Calculated properties

1. reduced-density amorphous InGaZnO4 (ρ = 5.24 g cm⁻³), In atom (bonded to 5 O at 2.05 to 2.33 Å), undefected host, quenched structure no. 3: r2SCAN with semicore states (remark: such values missed their lab check, which had only other elements; a learned potential made the glass; the sign means little, as η is near 1) ¹¹⁵In NMR quadrupolar coupling parameter C_Q 206 MHz